Simulation summary

| crystal | case | theory | remark | reaction energy per molecule (from the uncoated surface and the gas, negative if favourable) [eV] | reaction energy per area (from the uncoated surface and the gas, negative if favourable) [eV/nm²] | work function of the uncoated surface [eV] |
|---|---|---|---|---|---|---|
| bare CoSi2(111), ending in a Si-Co-Si trilayer | ordered monolayer of the amine C10H6F17N (R-NH2 → RNH2*, R = 1H,1H,2H,2H-perfluorodecyl), 2-molecule cell, 3.28 molecules/nm² | rev-vdW-DF2 | not checked against measurements | -1.43 | -4.7 | 5.32 |